At the GGA-PBEsol level, the band of the bend of OH bonded to C and Hf (mixed with the wag of CH2 bonded to C and O; twist of CH2 bonded to C and O; the higher in wavenumber of 2 such; one mode per cell) at the reacting site after the step O-HfCl3* + glycol → O-HfCl2(OCH2CH2OH)* + HCl (earlier: HfCl4 binds at O-H and loses Cl as HCl) on hydroxylated (101) face of α-cristobalite SiO2 with 4.9 OH nm⁻² present as single silanols (lateral cell size 1.6 nm²) (remark: not checked against measurements; another conformer than in r2SCAN+rVV10; the product may have lower forms; rough, from few k-points) shows an IIR per cell (in-plane, x + y) of 7.1 km/mol.